First-principles data

| crystal | theory | remark | rate per path of hopping in the easiest direction (25 °C) [s⁻¹] | rate per path of hopping in the easiest direction (100 °C) [s⁻¹] | rate per path of hopping in the easiest direction (250 °C) [s⁻¹] | rate per path of hopping in the easiest direction (400 °C) [s⁻¹] |
|---|---|---|---|---|---|---|
| Ru adatom on a pseudomorphic monolayer of Mo on Ru(0001) | transition-state theory on RPBE with r2SCAN+rVV10's prefactor | not checked against measurements; the added element's arrangement is assumed | 180000 | 5.1e+06 | 2.3e+08 | 1.8e+09 |
| a single Zn adatom on one layer of pseudomorphic Zn on Cu(111) | transition-state theory on PBEsol with r2SCAN+rVV10's prefactor | not checked against measurements; the added element's arrangement is assumed; only a scale, as the barrier is under 3 kT | 4.7e+11 | 5.7e+11 | 7.1e+11 | 7.9e+11 |